1. S substituting for Mo at the coincidence interface of tetragonal MoSi2(110) with N-terminated wurtzite AlN(000-1), 0.71 nm² of interface per solute atom, surface cell ratio 4:9, relative rotation 0.1°, residual AlN strain -2.8% / -3.1%: PBEsol (remark: not checked against measurements; an idealized interface, with no sites tried inside the AlN; the solute relaxes over 1 Å off that site) energy change on moving the solute from a substitutional site in bulk MoSi2 to the most stable segregation site -3.47 eV
2. α-cristobalite SiO2(101) surface with 4.9 single silanol groups per nm², O atom (in C2H7O2Si; bonded to H and O; accepting an H bond from O, donating an H bond to O) of the adsorbed product of the step O-SiMe2(NMe2)* + H2O2 → O-SiMe2(OOH)* + HNMe2 (earlier: SiMe2(NMe2)2 binds at O-H and loses NMe2 as HNMe2), adsorption density 0.61 nm⁻²: r2SCAN+rVV10 (remark: the product may have lower forms) d(O–H) 0.98 Å, O-O bond distance 1.46 Å, H···acceptor distance of the hydrogen bond accepted from O 1.82 Å, H-to-acceptor separation in the H bond donated to oxygen 1.85 Å, height above the topmost non-hydrogen atom of the adsorbate-free surface 1.2 Å
3. Mn substituting for Si at the (011) twin boundary in MnP-type NiSi, one solute atom per 0.66 nm²: RPBE (remark: not checked against measurements) energy change on moving the solute from a substitutional site in bulk NiSi to the most stable segregation site 0.12 eV
4. gaseous TiF4(PMe3), name: tetrafluoro(trimethylphosphine)titanium: ωB97X-D3(BJ) q_Hirshfeld(Ti) 0.64 e, net charge on each F atom from Hirshfeld population analysis -0.24 e, Hirshfeld charge on the trimethylphosphine ligand 0.34 e
5. the aqueous equilibrium [AlF3(H2O)3] ⇌ [AlF3(OH)(H2O)]⁻ + H2O + H⁺: ωB97M-V/SMD//B3LYP-D4 with 12 explicit outer waters (remark: this method missed its lab check; the method's mean absolute error on like measurements is 1.6 log units) dissociation constant (pKa, 25 °C) 8.7, standard Gibbs free energy of reaction at 25 °C 49.7 kJ/mol
6. amorphous InGaZnO4 with a low mass density of 5.53 g cm⁻³, O atom (bonded to 4 In; to 3 In without the defect; 2.40 Å from the defect) at an O vacancy holding one H (charge +1; as H on metal; the missing O was bonded to 2 In and 1 Zn; nearest metals In at 1.9 Å, In at 2.0 Å, In at 3.2 Å, Zn at 3.4 Å and In at 3.4 Å): r2SCAN (remark: such values missed their lab check; a learned potential made the glass; includes a lasting rearrangement of the glass) ¹⁷O C_Q -2.46 MHz, asymmetry ηQ of the quadrupole coupling tensor 0.32
7. amorphous indium gallium zinc oxide with an atomic ratio of In:Ga:Zn = 3:1:2, Zn atom (bonded to 4 O at 1.96 to 2.07 Å), pristine, quenched model 3: r2SCAN (remark: such values missed their lab check; a learned potential made the glass) zinc-67 quadrupolar coupling C_Q 19.2 MHz, asymmetry ηQ of the quadrupole coupling tensor 0.78
8. isolated neutral Kr–Cd diatomic system, head-on impact, CM-frame energies, lowest electronic state obtained: scalar-relativistic PBE0 (remark: not checked against measurements) turning-point distance for a collision energy of 1 eV 2.562 Å, turning-point distance for a collision energy of 3 eV 2.179 Å, turning-point distance for a collision energy of 10 eV 1.796 Å, turning-point distance for a collision energy of 30 eV 1.482 Å, turning-point distance for a collision energy of 100 eV 1.166 Å, turning-point distance for a collision energy of 300 eV 0.917 Å
9. N dangling bond (backed by three Ga) near the interface of Al2O3 on GaN(0001), 1.0 Å into the GaN from interface 2, the N face, (000-1), of GaN against Al2O3, total charge +1, reaction: among the atoms of N-H + H on an anion, a step that breaks N-H, O-H, Al-O, Al-O and Al-O and forms N-H, O-Al and O-H: HSE06 (remark: one path at one site in one model; a more direct path may be much lower; more than one step, with one saddle converged; the reactants have a lower arrangement; not checked against measurements) activation energy of the forward reaction 0.87 eV
10. amorphous Si3N4 with 4.3 NH2 and 4.3 NH per nm², reaction N-H* + Hf(MeCp)2Me(OMe) → N-Hf(MeCp)2Me* + MeOH (Hf(MeCp)2Me(OMe) = methoxo(methyl)bis(methylcyclopentadienyl)hafnium) at a full inhibitor layer of acetic acid (bound by AcOH + NH2* → C2H3O2* + NH3; 4.3 per nm²), less one molecule per cell,, 1.16 nm² cell, gas at 10 Pa: transition-state theory on ωB97M-V//r2SCAN+rVV10 (remark: not checked against measurements; a spectator ligand has slipped on or left its metal; its edge-sharing tetrahedra may be unusually reactive; one patch of a glass that a learned potential made; the slab has a lower form; with estimated vibrations) log10 of the net turnover frequency in s⁻¹ at 150 °C, neglecting competing reactions -20.8, log10 of the net turnover frequency in s⁻¹ at 250 °C, neglecting competing reactions -17.8, log10 of the net turnover frequency in s⁻¹ at 350 °C, neglecting competing reactions -15.7
11. clean (110) facet of Mo, MoO2Cl2 adsorbed on a full inhibitor layer of N,N-dimethylaniline (bound by PhNMe2 → C8H10N* + ½ H2; 2.0 per nm²), in-plane cell area 1.54 nm², pressure of the gas 10 Pa: transition-state theory on r2SCAN+rVV10 (remark: not checked against measurements; with estimated vibrations) log10 of the equilibrium fractional coverage of the molecular (non-dissociated) precursor state at 400 °C, ignoring its reactions 0.0
12. gas-phase protolysis Pt(CH3)2(cod) + N2H4 → Pt(NH2NH)(CH3)(cod) + CH4, cod: 1,5-cyclooctadiene: transition-state theory with Eckart tunneling on PBE0-D3(BJ)//ωB97X-D3(BJ) (remark: the same calculation in ωB97M-V missed its lab check on rates) log10(k∞/cm³ molecule⁻¹ s⁻¹) at 100 °C -33.6, log10(k∞/cm³ molecule⁻¹ s⁻¹) at 200 °C -29.8, log10(k∞/cm³ molecule⁻¹ s⁻¹) at 300 °C -27.3, log10(k∞/cm³ molecule⁻¹ s⁻¹) at 400 °C -25.4
13. wurtzite ZnO (P63mc), In on Zn's site next to a vacancy of Zn, charge 0, spin 1/2, about C1 symmetry: HSE06 total spin population on the In atoms 0.00 electrons, total spin population on the O atoms 0.98 electrons, total spin population on the Zn atoms 0.02 electrons
14. pristine TiN(100), tricarbonyl(1,3-cyclohexadiene)ruthenium adsorbed on a full inhibitor layer of butanal (bound by butanal → C4H7O* + ½ H2; 5.6 per nm²), less one molecule per cell,, cell footprint 1.78 nm²: rev-vdW-DF2//r2SCAN+rVV10 (remark: not checked against measurements; its electronic state is in doubt) molecular adsorption energy, E(surface + molecule) − E(surface) − E(molecule) -0.46 eV
15. AlRu (#221), V_Al–Ar complex, Ar coordinated by 7 Al and 7 Ru, one Ru displaced from its lattice site onto the Al sublattice: r2SCAN Ar vibrational energy ħω (lowest of three modes, frozen host lattice) 23 meV, energy quantum of the second-highest of the three localised argon vibrations with the host held fixed 24 meV, highest vibrational mode energy ħω of Ar (host atoms fixed) 24 meV
16. amorphous indium gallium zinc oxide with an atomic ratio of In:Ga:Zn = 4:2:3, Zn atom (bonded to 4 O; to 5 O without the defect; 2.75 Å from the defect) at interstitial H (charge +1; as a hydroxyl; nearest metals Zn at 2.3 Å, Zn at 2.4 Å, Zn at 2.8 Å, In at 2.9 Å and Zn at 2.9 Å): r2SCAN (remark: not checked against measurements; a learned potential made the glass; without the cell's charged background, about 0.2 eV higher per unit of positive charge; with the core hole its sign may differ) initial-state chemical shift of the Zn 1s binding energy from its mean in the defect-free film 0.19 eV, initial-state Zn 1s core-level binding energy shift relative to the same atom in the defect-free structure 0.33 eV
17. hydrogen interstitial (H_i) in a-In-Ga-Zn-O with In:Ga:Zn = 1:1:4, model 2 (156 atoms/cell): HISS (remark: a learned potential made the glass; the activation energy is too high, to judge by measurements) minimax barrier for long-range diffusion starting at the lowest-energy site, charge state +1 1.57 eV
18. substitutional Cl on the O site in amorphous In-Zn-O (In:Zn = 1:1), at EF = E_CBM, against ½Cl2 and ½O2: HISS (remark: a learned potential made the glass; not checked against measurements; the sites that gave a value needn't be typical; some sites trap no further electrons; some of its traps are shallow in r2SCAN, and may ionise in a larger cell) root-mean-square deviation of the formation energy from its site average, charge -1 0.83 eV
19. amorphous fluorinated silicon oxide (SiOF) with 7 at.% fluorine (simulation cell Si36F8O68), reaction Si-O + NH3 → Si-NH2 + H-O of one molecule with one Si-O bond, precursor state, intact molecule beside a representative 1.62 Å bond in a 142° Si–O–Si bridge, target Si bound to 4 O, departing O to 2 Si: r2SCAN+rVV10 (remark: the glass is a bond-switching model; other bonds change too) distance between the attacked Si and the leaving O 1.62 Å, internuclear distance r between the attacked silicon and the nitrogen of the attacking molecule 4.04 Å, distance between the N of the molecule and the transferred H 1.02 Å, distance of the transferred hydrogen atom from the leaving oxygen atom 4.74 Å
20. Cu(iPr-amd) adsorbed on Al-terminated θ-CuAl2(001), iPr-amd: N,N'-diisopropylacetamidinate: r2SCAN+rVV10//rev-vdW-DF2 (remark: the same calculation in rev-vdW-DF2 missed its lab check) adsorption energy ΔE_ads (exothermic negative) -4.68 eV, formation energy referenced to solid Cu and gas-phase CH4, NH3 and H2 6.21 eV
21. an isolated pair of neutral S and Cl atoms, lowest electronic state found, the interaction energy over the bare nuclei's repulsion: scalar-relativistic r2SCAN (remark: not checked against measurements) screening function φ(0.15 Å) 0.373, screening function φ(0.2 Å) 0.286, screening function φ(0.25 Å) 0.226, screening function φ(0.3 Å) 0.185, screening function φ(0.35 Å) 0.156, screening function φ(0.4 Å) 0.127
22. rutile TiO2 with 1 Ti replaced by Si in a supercell of 8 formula units, P1 structure, (110) film constrained to the RuO2 lattice: PBEsol (remark: not checked against measurements; for one orientation of the dopants) minimum Γ-point optical phonon wavenumber (24-atom cell, without LO/TO splitting) 27 cm-1, highest Γ-point optical phonon frequency (24-atom cell, without LO-TO splitting) 813 cm-1
23. vacancy-compensated Zn-doped wurtzite AlN (Zn on 6.25% of cation sites, vacancies on 2.08% of N sites), σ = 0, monodomain, single SQS configuration, Al45Zn3N47: r2SCAN (remark: the same calculation in r2SCAN+rVV10 missed its lab check) piezoelectric tensor component d33 5.6 pm/V, piezoelectric tensor component d31 -2.2 pm/V, piezoelectric tensor component d15 -2.7 pm/V, d33,f of a substrate-clamped film along the c axis 4.29 pm/V
24. free-standing HfO2 slab (parent phase: polar orthorhombic Pca21, orientation: (001), cation layers: 6), slab at -1.5% equibiaxial strain, polar axis along [001], coverage of 1 OH⁻ (positive face) and 1 H⁺ (negative face) per 25 Å²: r2SCAN+rVV10 (remark: not checked against measurements; sensitive to the arrangement of H; the k-mesh can miss a band edge) ionization potential (IP) on the positive-polarization side 6.33 eV, ionization potential (IP) of the negative polar face 6.66 eV, χ (P⁺ surface) 2.61 eV, electron affinity E_vac − EC on the side with negative bound polarization charge 2.95 eV, theoretical E_gap (counting any surface states) 3.71 eV